DFT results

Ni2PdSn2 in P3m1 (+0.5% biaxial strain in the (0001) plane) was studied in MACE-MPA-0 (machine-learned potential), where its strain energy per atom equals 0.700 meV/atom and its average of the two in-plane principal stresses (tension taken as positive) equals 1.321 GPa.

Na2InBiI6 in No. 146 ((0001) biaxial strain, ε = +1%) was studied in CHGNet 0.3.0 (machine-learned potential), where its strain energy per atom equals 0.200 meV/atom and its average of the two in-plane principal stresses (tension taken as positive) equals 0.076 GPa.